First-principles data

Calculations on the Si primary knock-on atom (PKA) in silicon dioxide (SiO₂) (α-quartz phase, one run, 35.7 eV primary knock-on atom with 4 bonds to O, 180 atoms, T = 0 K, initial velocity along [-0.06 -0.94 1 0.29] at 48° to one of its bond vectors, aimed 1.2 Å off the O atom 1.1 Å ahead) with HSE06 on r2SCAN geometries (remark: not checked against measurements) yield an excess energy of the relaxed damaged cell over the undamaged cell of 12.25 eV.